## low-density non-crystalline InGaZnO4 (mass density 5.53 g/cm³), O atom (bonded to 2 In and 1 Zn; 2.95 Å from the defect) at an O vacancy (charge 0; the missing O was bonded to 1 In, 1 Ga and 2 Zn; nearest metals Ga at 1.6 Å, Zn at 1.8 Å, In at 2.2 Å, Zn at 2.6 Å and Ga at 3.5 Å)
r²SCAN results
remark: such values missed their lab check; a learned potential made the glass
NQCC C_Q for ¹⁷O: 5.08 MHz
electric field gradient asymmetry parameter: 0.75